First-principles data

lone Sn adatom on pristine Si(100) (asymmetric dimers, p(2×2) periodicity) by transition-state theory on r2SCAN+rVV10 (remark: this method missed its lab check on barriers; the search for paths was incomplete; assumes that the spin changes freely along the path) -> rate per path of hopping in the easiest direction (25 °C) 73000 s⁻¹, rate per path of hopping in the easiest direction (100 °C) 2.4e+06 s⁻¹, rate per path of hopping in the easiest direction (250 °C) 1.2e+08 s⁻¹, rate per path of hopping in the easiest direction (400 °C) 1.1e+09 s⁻¹